Calculated properties

## indium(I) selenide (Fmm2, orthorhombic), at p = 3 GPa
DFT (LDA) results
computed band gap: 0.00 eV

## Zr5Au4Co (P4/mmm, tetragonal)
DFT-r2SCAN results
remark: doubtful: it includes the strain energy of another functional's geometry
ΔE_f: -0.48 eV per atom